r2SCAN meta-GGA gives an extra Ni atom in amorphous GeO2 (charge +1, mean over cells' lowest sites) (remark: this method missed its lab check; a learned potential made the glass) a distance from Ni to its nearest atom of 1.96 Å.
RPBE predicts that Ni_Fe at the 1/2⟨111⟩ screw dislocation in Fe (Im-3m, #229) (Burgers vector b = 1/2⟨111⟩, ξ = ⟨111⟩, linear defect density of 1 per 7.4 Å) has a distance from Ni to its nearest atom (in the bulk) of 2.48 Å and a Löwdin charge of Ni (in the bulk) of 0.30 e.
r2SCAN meta-GGA gives interstitial Ni at the perfect screw dislocation in AsGa (F-43m, #216) (Burgers vector 1/2⟨110⟩, line along ⟨110⟩, core structure: glide set, reconstructed with a double period, one defect per 16.0 Å of line) a distance from Ni to its nearest atom (in the bulk, charge 0) of 2.39 Å, a Löwdin charge of Ni (in the bulk, charge 0) of 0.48 e and a relaxation volume (in the bulk, charge 0) of 7.4 Å³.
r2SCAN meta-GGA predicts that Ni interstitial at the C-core 90° basal Shockley partial dislocation in CSi (P6_3mc, #186) (4H polytype, Burgers vector 1/3⟨1-100⟩, line along ⟨11-20⟩, glide plane (0001), core structure: glide set, with the single-period reconstruction, one defect per 12.3 Å of line) has a distance from Ni to its nearest atom (at the core, charge 0) of 1.94 Å, a Löwdin charge of Ni (at the core, charge 0) of 0.66 e, a distance of its best site from the core's centre (charge 0) of 0.4 Å and an excess Voronoi volume of its best site in the clean core (charge 0) of -2.0 %.
r2SCAN meta-GGA gives interstitial Ni at the In core of the 90° Shockley partial in InP (F-43m) (Burgers vector 1/6⟨112⟩, line along ⟨110⟩, glide plane (111), core structure: glide set, with the double-period reconstruction, one defect per 16.7 Å of line) a distance from Ni to its nearest atom (at the core, charge +1) of 2.22 Å, a Löwdin charge of Ni (at the core, charge +1) of 0.58 e, a Hirshfeld moment of Ni (at the core, charge +1) of 0.50 μB, a distance of its best site from the core's centre (charge +1) of 1.9 Å and an excess Voronoi volume of its best site in the clean core (charge +1) of 2.1 %.